DFT results

InNiO3 (11-20) in No. 161 (t_film = 5.2 Å) was studied in HISS, where its calculated Eg equals 2.18 eV.
CsMnInCl6 in No. 149 was studied in PET-OMat-S (machine-learned potential), where its VRH shear modulus G equals 6.42 GPa, its isotropic Young's modulus in the Voigt–Reuss–Hill (VRH) scheme equals 16.91 GPa, its single-crystal elastic constant C11 equals 31.81 GPa, its single-crystal elastic constant C12 equals 14.91 GPa, its single-crystal elastic constant C13 equals 9.44 GPa and its single-crystal elastic constant C33 equals 17.10 GPa.
Within PBEsol, the (110) surface of Sn4BiTe5 in I4/m (14.1 Å film) is found to have a surface formation energy of 0.32 J m-2.
Pt substituting for Mo in 2H-MoS2 in P63/mmc (1 in 8) was studied in LDA, where its calculated largest gap near EF equals 0.260 eV and its calculated occupied-unoccupied gap equals 0.260 eV.
Within r2SCAN+D3(BJ), Li2IrBr6 in No. 148 is found to have a DOS within ~0.4 eV of EF of 0.651 states/eV per atom.
Within r2SCAN, HfTiV2N4 (11-20) in No. 160 (t_film = 7.5 Å) is found to have a surface formation energy of 2.39 J m-2.
A free-standing 2D crystal of ordered In0.5Ga0.5Se in No. 25 (layer number N = 1) was studied in LDA, where its valence band maximum below the vacuum level equals 5.85 eV.
PbCaZnS3 in No. 63 was studied in PBEsol, where its 50th-percentile optical transition energy equals 4.553 eV.
Within r2SCAN+D3(BJ), neutral interstitial O (O_i) in Zr4CO in No. 30 (24-atom cell, chemical potentials of the pure elements) is found to have an energy of formation of -5.66 eV.
Within PBEsol, Au substituting for Sn (Au_Sn) in RbSn2Cl5 in No. 69 (on 1 of 8 sublattice sites) (remark: doubtful) is found to have a total magnetization of the cell of 0.248 μB and a max. atomic spin moment ms of 0.047 μB.
Within r2SCAN, Bi substituting for Ge (Bi_Ge) in Ag2HgGeSSe3 in No. 8 (on 1 of 4 sublattice sites) is found to have an a of 8.310 Å, a b of 8.359 Å, a unit-cell parameter c of 7.333 Å, a ⟨dNN⟩ (dopant site, 4-fold coordination) of 2.705 Å and a per-atom volume change ΔV/V0 of 2.812 %.
Cd substituting for Nb (Cd_Nb) in NbS in No. 156 (on 1 of 18 sublattice sites) was studied in r2SCAN, where its DOS within ~0.4 eV of EF equals 0.582 states/eV per atom.
Within r2SCAN, Hg substituting for Al (next to 2 As and 2 P) in Ga4Al3P3As4 in Cm (1 in 6) is found to have an a of 28.35 Å, a b of 3.972 Å, a unit-cell parameter c of 5.583 Å, a ⟨dNN⟩ (dopant site, 4-fold coordination) of 2.551 Å and a per-atom volume change ΔV/V0 of 1.352 %.
Cs2RbIn9 in No. 119 was studied in PET-MAD-S 1.6 (machine-learned potential), where its K0 equals 25 GPa.
Within r2SCAN, BeAg2SnS4 (100) in No. 82 (t_film = 8.4 Å) is found to have an electron affinity of 3.83 eV.
LaV6Sn6 in P6/mmm was studied in r2SCAN, where its DOS within ~0.4 eV of EF equals 0.605 states/eV per atom.
Within WC, the (11-20) surface of RuCoNi2 in P-6m2 (3.8 Å film) is found to have a magnetic moment per atom of 0.84 μB/atom.
Within r2SCAN, Pb4O2SBr2 (010) in No. 12 (t_film = 6.1 Å) is found to have a surface formation energy of 0.47 J m-2.
Within PBEsol, AcZnPO in No. 129 is found to have a calculated smallest valence-to-conduction band gap at the same k-point of 0.326 eV.
Within PBEsol, Fe5Sn in C2/m is found to have a DOS within ~0.2 eV of EF of 0.702 states/eV per atom, a spin polarization P close to the Fermi level of -16.42 %, a VRH shear modulus G of 75.44 GPa, an isotropic Young's modulus in the Voigt–Reuss–Hill (VRH) scheme of 197.6 GPa, a max. atomic spin moment ms of 2.439 μB and a Poisson's ratio νH in the Hill approximation of 0.310.
A neutral Pt vacancy (next to 8 Mg and 4 Pt) in Mg6Pt5Au in P2/m (24-atom cell, from the pure elements) was studied in PBEsol, where its energy of formation equals 2.11 eV.
Within LDA, neutral antisite vanadium on the Au sublattice in V2NiAu in No. 123 (32 atoms per supercell) is found to have a DOS within ~0.4 eV of EF of 1.133 states/eV per atom.
ZrAuGa in No. 216 was studied in PBEsol, where its volume per atom equals 20.1 Å³ per atom.
Within HSE06, HfZrPd4In2 (11-20) in No. 187 (t_film = 8.9 Å) is found to have a calculated Eg of 0.00 eV.
Pb substituting for Sn in Zr5Sn3P in P63/mcm (1 in 12) was studied in PBEsol, where its ΔE_sub equals 0.76 eV.
TiNbCAs in No. 187 was studied in PET-MAD-S 1.6 (machine-learned potential), where its lowest optical phonon frequency at Γ (imaginary shown as negative) equals 116.5 cm-1.
Ge substituting for Si in Ba3Ga3Si2NbO14 in P321 (1 in 4) was studied in HSE06, where its calculated largest gap near EF equals 5.173 eV and its calculated occupied-unoccupied gap equals 5.173 eV.
LaCr6S8 in No. 148 was studied in PBEsol+DMFT, where its largest lasting magnetic moment of any d shell in the paramagnetic regime equals 0.229 μB and its maximum equal-time d-shell moment equals 1.928 μB.
Within PET-OMAD-S (machine-learned potential), neutral interstitial Si (Si_i) in ZrTiCu2Si4 in No. 99 (32-atom cell, chemical potentials of the pure elements) is found to have an energy of formation of 1.30 eV.
P substituting for S (P_S) (site 2 of 3) in ordered Cd0.6Zn0.4S in No. 5 (10% P substitution) was studied in r2SCAN+D4, where its calculated largest gap near EF equals 1.663 eV and its calculated occupied-unoccupied gap equals 0.000 eV.
Within r2SCAN, Sr3Ga4 (010) in No. 71 (t_film = 4.7 Å) (remark: doubtful: the average over energy may be far from the value at the Fermi level itself, and can even change the other way) is found to have a DOS within ~0.2 eV of EF of 0.331 states/eV per atom.
Within LDA, Cd2SnO4 in No. 12 (remark: without LO-TO splitting) is found to have a maximum zone-center phonon frequency (no LO-TO splitting) of 633 cm-1.